formula  symmetry  system  functional  remark  result
Fe3B  Pnma  (010) surface, 9.8 Å film  PBEsol  -  mean distance to the nearest neighbour 2.039 Å; distance between the film's outermost nuclei 8.938 Å; shortest distance between two atoms 2.015 Å
Ta2 W1  I4/mmm, No. 139  (001) facet, 9.8 Å slab  PBEsol  -  surface energy 3.02 J/m²
MoIr5  C2/m  (010) surface, 7.7 Å film  HSE12+SOC  -  work function 5.28 eV
As1 Cu1 K1 Rb1  P21/m, No. 11  Cs at the Rb position (Cs_Rb), 1-in-8 replacement  PBEsol  -  substitution energy -0.01 eV
Ge2 O10 Sb3  C2/m, No. 12  -  SevenNet-l3i5 (machine-learned potential)  -  bulk modulus 113 GPa
Nb2 O6 S2 Ti1 V1  Amm2, No. 38  -  r²SCAN  doubtful: the cell and its end members may not have kept one structure  energy of mixing from Nb2TiVO8 and Nb2TiVS8 in the Cmmm structure 124.1 meV/atom
ordered Hg0.5Zn0.5S0.75Se0.25  Cm, No. 8  -  Stillinger-Weber (force field)  -  shear modulus (Hill average) 26.17 GPa; Young's modulus (Hill average) 69.99 GPa; Poisson's ratio (Hill average) 0.337; longitudinal speed of sound in a polycrystal 4.106 km/s; transverse speed of sound in a polycrystal 2.034 km/s; elastic Debye temperature 238.3 K
Ga2 Mg1 Pd4 Sc1  R-3m, No. 166  (10-10) facet, 3.8 Å slab  optPBE-vdW  -  density of states within about 0.2 eV of the Fermi level 0.466 states/eV per atom
Pb2CdO2I2  C2/m  sheet, 2 layers  rVV10  -  hole mass (harmonic mean over directions) 1.195 m_e
VCoGe  F-43m  P substituting for Ge, 1 in 8  r²SCAN  -  substitution energy -0.60 eV
CsMo3Te3  P63/m  -  SevenNet-l3i5+D3(BJ) (machine-learned potential)  -  shear modulus (Hill average) 12.87 GPa; Young's modulus (Hill average) 33.28 GPa; elastic constant C11 28.43 GPa; elastic constant C12 15.55 GPa; elastic constant C13 16.00 GPa; elastic constant C33 134.2 GPa
As2 In1 K2 Na1  C2/c, No. 15  P at the As position (P_As), 1-in-8 replacement  DD-RSH-CAM  -  calculated widest gap near the Fermi level 1.629 eV; calculated gap between filled and empty levels 1.629 eV
In2 S1 Se3 Zn1  Cm, No. 8  -  PBEsol  doubtful  mean electronic relative permittivity 7.874; long-wavelength refractive index (mean over directions) 2.806
Au1 S1 Se2 Sr1 Y1  Pm, No. 6  -  PET-OMAD-S (machine-learned potential)  -  formation energy -1.52 eV per atom
Cl1 Eu1 O3 Ti1  C2/m, No. 12  (100) facet, 9.3 Å slab  r²SCAN  -  largest spin moment on one atom 6.049 μB
Ag2 Cr1 F8 Ga1  Cmmm, No. 65  (010) facet, 7.6 Å slab  LDA  -  largest spin moment on one atom 2.972 μB
Mo2 Ta2 W1  Fmm2, No. 42  -  PBEsol  -  bulk modulus 259 GPa
niobium carbide (NbC)  P63/mmc, No. 194  Ta at the Nb position (Ta_Nb) (site 1 of 2), 1-in-24 replacement  HSE06  doubtful: it includes the strain energy of another functional's geometry  substitution energy -0.01 eV
Ir1 Sb2  P21/c, No. 14  -  HSE12  -  calculated smallest direct gap 1.248 eV
ordered Cs0.5Rb1.5ZnSn  Pm, No. 6  Ga at the Zn position (Ga_Zn), 1-in-8 replacement  vdW-DF2  doubtful: the moment doesn't fit the electron count, so bands are partly filled on this k-mesh  net spin moment of the cell 0.739 μB; largest spin moment on one atom 0.074 μB
Pd2Cu2InSn  I4mm  -  SevenNet-0 (machine-learned potential)  -  elastic constant C44 16.47 GPa; Poisson's ratio (Hill average) 0.416; longitudinal speed of sound in a polycrystal 3.707 km/s; transverse speed of sound in a polycrystal 1.403 km/s; elastic Debye temperature 184.0 K
Fe4Ge  I4/m  (110) surface, 13.1 Å film  PBEsol+DMFT  -  calculated band gap 0.00 eV
LaCu2  I41/amd  (100) surface, 11.9 Å film  r²SCAN  -  mean distance to the nearest neighbour 2.618 Å; distance between the film's outermost nuclei 9.952 Å; shortest distance between two atoms 2.394 Å
ordered LaAl0.75Ga0.25  C2/m, No. 12  -  PBEsol  -  bulk modulus 57 GPa